Simulation summary

Crystal, Space group, Case, Theory, Remark, Highest-frequency Γ mode without LO–TO splitting [1/cm]
Ag4S3O3, "P1, No. 1", (100)-plane biaxial strain: -2%, DFT-r2SCAN, without LO-TO splitting, 529